Simulation summary

crystal, symmetry, system, theory, remark, distance from S to Ge (the 4 nearest Ge) [Å]
diamond-cubic Ge, Fd-3m, "S on Ge's site, neutral", DFT (PBEsol), "rough, as its electronic state depends on the k-points", 2.52